Calculated properties

[r2SCAN] Na4ThMo4O16 (I41/a): distance to the next valence band = 0.00 eV
[r2SCAN+rVV10] PtRb2I2Cl4 (I4/mmm): distance to the next valence band = 0.00 eV
[r2SCAN] CoTaGe (F-43m): distance to the next valence band = 0.00 eV
[r2SCAN] LiSr2ReO6 (I4/m): distance to the next valence band = 0.00 eV
[r2SCAN+rVV10] Cs3RbAu2P2 (Pm): distance to the next valence band = 0.93 eV
[r2SCAN] GaBaIO6 (P312): distance to the next valence band = 0.00 eV
[r2SCAN] SrZnF4 (Cmc21): distance to the next valence band = 0.00 eV
[r2SCAN+rVV10] ordered SrTe0.8S0.2 (I4/mmm): distance to the next valence band = 0.00 eV
[r2SCAN] ScGaAl2S6 (C2/c): distance to the next valence band = 0.21 eV
[r2SCAN+rVV10] Mg2GeI6 (P-31m): distance to the next valence band = 0.79 eV
[r2SCAN] CsAgO2 (Cmcm): distance to the next valence band = 0.00 eV
[r2SCAN+rVV10] C7H9CuIN (C2/c): distance to the next valence band = 0.12 eV
[r2SCAN+rVV10] YTb2Tl3Te6 (C2/m): distance to the next valence band = 0.92 eV
[r2SCAN] CuYSe2 (P2_1/c): distance to the next valence band = 0.00 eV
[r2SCAN] BiAsO4 (I4_1/amd): distance to the next valence band = 0.00 eV
[r2SCAN+rVV10] Na2LiY3Se6 (C2/m): distance to the next valence band = 0.00 eV
[r2SCAN+rVV10] LiBaYBr6 (P-31c): distance to the next valence band = 0.00 eV
[r2SCAN] Hg2SrRb3F9 (P-3m1): distance to the next valence band = 0.00 eV
[r2SCAN+rVV10] C16H12Cl2N4Zn (P-1): distance to the next valence band = 0.00 eV
[r2SCAN] RaLa2H8 (Immm): distance to the next valence band = 0.68 eV
[r2SCAN+rVV10] K2LiAgSe2 (Ibam): distance to the next valence band = 0.11 eV
[r2SCAN+rVV10] C12H14N2O3S3 (P-1): distance to the next valence band = 0.46 eV
[r2SCAN] ScYO3 (P6_3cm): distance to the next valence band = 0.08 eV
[r2SCAN] AlGaBaO4 (C2): distance to the next valence band = 0.11 eV